First-principles data

Q: What does r2SCAN+rVV10 give for a ferroelectric o-phase (Pca21) Hf0.5Zr0.5O2 (001) layer between two grounded W (110) contacts (8 cation planes thick, ordered alloy, bcc W strained to fit the film, abrupt single-domain model, polarization counted from cubic fluorite, with 1/2 O removed for each outermost cation at its top interface, at the top electrode) (remark: this method missed its lab check; includes any change in the interface's bonding)?
A: The change in the interfacial barrier EC − EF on ferroelectric switching (P away from minus toward the electrode) is 0.39 eV and the effective screening length is 0.032 angstrom.